With PET-OMat-S (machine-learned potential), we obtain for Cs<sub>2</sub>VCl<sub>5</sub>Br [I4mm] a frequency of the lowest Γ-point optical mode (negative values denote imaginary frequencies) of 37.16 cm^-1. With r2SCAN, we obtain for La4YZr3Bi2Sb2 [C2] a near-Fermi-level density of states (DOS, window half-width ≈ 0.4 eV) of 1.209 states/eV per atom. Calculations on PdSnSe<sub>4</sub> [C2/m] (relaxed from P-1) with rev-vdW-DF2 yield a G<sub>VRH</sub> of 19.35 GPa, a Hill Young's modulus E<sub>H</sub> of 50.40 GPa, an energy per atom referenced to the C2/m structure of 0.00 meV atom⁻¹ and a VRH Poisson's ratio of 0.302. With r2SCANh, we obtain for YScIn<sub>2</sub>N<sub>4</sub> [I-4m2] a theoretical smallest valence-to-conduction band gap at the same k-point of 2.412 eV and a median of the optical transition energies of 6.260 eV.